Computed values

| crystal | symmetry | case | theory | bulk resistivity at room temperature [micro-ohm cm] |
|---|---|---|---|---|
| V2Ta2CN | P3m1 | lattice fixed to that of Ta2Nb2CN | DFT (PBEsol) | 34.9 |